Simulation summary

crystal	system	method	remark	result
a Si dangling bond (backed by two C and one N) near the interface of nitrided SiO2 on 4H-SiC(11-20)	0.6 Å into the 4H-SiC from interface 1, total charge 0, reaction: Si-H + NH3 → Si-NH2 + H2	DFT-HSE06	one path at one site in one model; a lower spin state wasn't relaxed; not checked against measurements	forward barrier height 3.73 eV; ETS − EFS 4.37 eV
dangling bond of O3≡Si• type near the SiO2/Si0.75Ge0.25(110) interface (Si0.75Ge0.25 strained to Si)	4.3 Å into the amorphous SiO2 from interface 2, total charge 0, reaction: Si• + H2O → Si-OH + H	HISS	one path at one site in one model; an end point may not be fully relaxed; not checked against measurements	forward barrier height 0.32 eV; ETS − EFS 1.04 eV; ΔE_rxn -0.73 eV